## B₃As₂Sb [#156]
PW91 results
theoretical smallest direct gap: 1.527 eV

## CdI2-type GeI2 [P-3m1], sheet, 4 layers
DFT-PBE results
mean electron mass: 0.22 electron masses

## CoSi2, (110) film, about 10 Å thick
WC results
work function: 4.68 eV

## WCr2P3 [P-6m2], Pb substituting for Cr, 1 in 8
DFT-PBEsol results
substitution energy: 6.38 eV

## BeCl₂ [#15], S atom occupying a Cl lattice site (S_Cl), substitution level 1/20
r²SCAN+D3(BJ) results
substitution energy: 2.65 eV

## c-Si
RPBE results
highest zone-centre vibration of the computed cell: 501.0 cm⁻¹

## MoNbSSe₃ [#156], neutral Nb vacancy defect (Vac_Nb), 24-atom host supercell, chemical potentials taken from the elemental phases
PET-MAD-S 1.6 (machine-learned potential) results
remark: doubtful: it includes the strain energy of another functional's geometry
defect formation energy: 4.99 eV

## Ge₃CSi₆ [#8]
SevenNet-0 (machine-learned potential) results
volume: 19.1 Å³ per atom

## NbTi₂CN₂ [#44]
DFT-PBEsol results
density of states within about 0.4 eV of the Fermi level: 0.370 states/eV per atom

## β-SrSi₂
optB88-vdW results
density of states within about 0.2 eV of the Fermi level: 0.298 states/eV per atom

## Al₂PAs(112̄0) surface [#156], 15.7 Å slab
DFT-PBEsol results
surface energy: 0.79 J/m²

## Ge3Si3N8 [C2], neutral Ge vacancy (site 1 of 2), 28-atom cell
DFT-PBE results
mean outward shift of the defect site's first shell of neighbours: 0.081 Å
largest shift of a host atom: 0.164 Å